Calculated properties

With HSE06 hybrid DFT, we obtain for rhombohedral W3Te2Br2 (space group R3) a calculated band gap of 2.0 eV.
With r2SCAN meta-GGA, we obtain for NaHfI5 (space group Pnna) a volume of 41 Å³/atom.
Calculations on monoclinic SiIF5 (space group Cm) with r2SCAN+rVV10 yield a density of 3.24 g/cm³, an energy above competing phases of 132 meV/atom and a cohesive energy of 4.12 eV/atom.
With r2SCAN meta-GGA, we obtain for tetragonal RuNaO2F2 (space group I41md) a net magnetic moment of 0.0 μB/atom.
Calculations on Li4RhO4 (space group P42/mnm) with a test of r2SCAN's magnetic order (no splitting calculated) yield a mean altermagnetic splitting in HSE06 of 0.000 eV.
With r2SCAN meta-GGA, we obtain for hexagonal hafnium titanium niobium boride HfTiNbB6 (space group P-6m2) a net magnetic moment of 0.0 μB/atom.
Calculations on tetragonal lithium scandium gallium oxide Li2ScGaO4 (space group I-4m2) with r2SCAN meta-GGA yield a volume of 9 Å³/atom.
With HSE06 hybrid DFT, we obtain for rhombohedral calcium copper sulfide CaCu2S2 (space group R3m) a calculated band gap of 2.4 eV.